A neutral O vacancy in orthorhombic chromium uranate (CrUO₄) in Pbcn, No. 60 was studied in r²SCAN+U, where its change of the net moment by a vacancy equals 2 μB.
As on Te's site in CdBe4Te5 in I-4m2 was studied in r²SCAN+rVV10, against HSE06's band edges, where its defect's acceptor level, above the valence-band top equals 0.60 eV and its defect's deepest level, from the nearer band edge equals 0.60 eV.
Within HSE, rhombohedral Zn₄Se₃S in R3m, No. 160 is found to have a calculated least direct gap of 2.52 eV and a calculated band gap with spin-orbit coupling of 2.39 eV.
trigonal Er₂SbI₂ in P3̄m1, No. 164 was studied in r²SCAN+D4, where its density equals 6.96 g/cm³, its energy above competing phases equals -37 meV/atom and its states at Fermi level equals 0.27 per eV per atom.
Within r²SCAN, rhombohedral InNi₂PbO₆ in R3, No. 146 is found to have a magnetic moment of 0.30 μB/atom.
Within r²SCAN, trigonal barium metatantalate (BaTa₂O₆) in P3̄1m, No. 162 is found to have a formation energy of -3.27 eV/atom.
Within r²SCANh, ThNiSn in F-43m is found to have a magnetic moment of 0.00 μB/atom.
Within r²SCAN, orthorhombic GaNb₃C in Cmcm, No. 63 is found to have a shear modulus of 98 GPa and a Young's modulus of 255 GPa.
Within r²SCAN, the (112̄3) surface of rhombohedral Co₂Sr₃O₆ in R3̄c, No. 167 is found to have a surface energy of 0.95 J/m2.
The (213) surface of tetragonal Ca₄As₂Se in I4̄2d, No. 122 was studied in r²SCAN, where its surface energy equals 0.78 J/m2.
rhombohedral SrNi₂As₂O₈ in R3̄, No. 148 was studied in the filling of voids (a learned potential's choice of filling), where its Li atoms taken up per formula unit equals 2.
tetragonal Bi₅ThLa₄ in I4/m, No. 87 was studied in r²SCAN+rVV10 (remark: 100% if the elements aren't told apart), where its share of the equilibrium shape on its main form of face equals 66 %.
Within r²SCAN, the (100) surface of SrZrSi2O7 in P21/c is found to have a surface energy of 0.96 J/m2.
The (001) surface of orthorhombic PtSiSb in Pbca, No. 61 was studied in r²SCAN, where its surface energy equals 0.99 J/m2.
Within r²SCAN+rVV10, the (0001) surface of Sc4S in R-3m is found to have a surface energy of 1.25 J/m2.
Within r²SCAN+rVV10, a neutral Sb vacancy in OsSb2 in Pnnm is found to have an energy of a vacancy of the most electronegative element of 4.27 eV and a change of the net moment by a vacancy of 0.98 μB.